First-principles data

| compound | symmetry | system | theory | remark | result |
|---|---|---|---|---|---|
| Cd$_2$CrO$_4$ | Fd$\bar{3}$m | - | PBE | - | calculated direct band gap 0.16 eV |
| MnHfF$_6$ | R$\bar{3}$ | - | r²SCAN+U | - | calculated direct band gap 5.23 eV |
| KLiMoO$_4$ | P6$_3$ | - | r2SCAN | - | calculated direct band gap 4.92 eV |
| LiCr$_2$O$_4$ | Imma | - | r2SCAN | - | calculated direct band gap 1.42 eV |
| Na$_2$O | P4/nmm | treated as non-magnetic | r2SCAN | - | calculated direct band gap 2.48 eV |
| Ag$_2$TiCl$_6$ | R$\bar{3}$ | - | HSE06 | - | calculated direct band gap 2.81 eV |
| Cs$_3$SbBr$_6$ | R$\bar{3}$c | - | HSE06 | - | calculated direct band gap 3.91 eV |
| Cr$_2$ZrWO$_8$ | P2 | - | r2SCAN | - | calculated direct band gap 1.53 eV |
| CdIBr | R3m | - | HSE06 | - | calculated direct band gap 3.21 eV |
| MgB$_2$O$_4$ | C2/c | - | HSE06 | - | calculated direct band gap 7.48 eV |
| NaLi2BeAlS4 | P21 | no spin | r²SCANh | - | calculated direct band gap 5.25 eV; crystallographic density D$_x$ 1.92 g cm⁻³ |
| Ge$_3$SiI$_6$ | P3m1 | - | HSE06 | - | calculated direct band gap 0.64 eV |
| orthorhombic perovskite CaZrO$_3$ | - | - | HSE06 | - | calculated direct band gap 5.64 eV |
| FeCr$_3$O$_6$ | R$\bar{3}$ | - | r²SCAN+U | - | calculated direct band gap 1.90 eV |
| Na$_2$PtH$_4$ | P4/mmm | - | r²SCANh | - | calculated direct band gap 0.96 eV; crystallographic density D$_x$ 4.60 g cm⁻³; energy relative to the most stable decomposition products -33 meV per atom |
| CsNdO$_2$ | P6$_3$/mmc | - | HSE06 | 4f levels left out | calculated direct band gap 4.28 eV |